Compound, Theory, Remark, Harmonic free energy of adsorption at 10 Pa (200 °C) [eV], Harmonic free energy of adsorption at 10 Pa (300 °C) [eV], Harmonic free energy of adsorption at 10 Pa (400 °C) [eV]
AlH3(N(CH3)3) adsorbed on Al-terminated D023-ZrAl3(110), optB88-vdW//rev-vdW-DF2, "the same calculation in rev-vdW-DF2 missed its lab check on binding energies; some starts fell apart, so it may be short-lived", -0.33, -0.06, 0.21
atomic Cl adsorbed on Al/Cu-terminated θ-CuAl2(101), rev-vdW-DF2, this method missed its lab check on binding energies, -2.85, -2.65, -2.44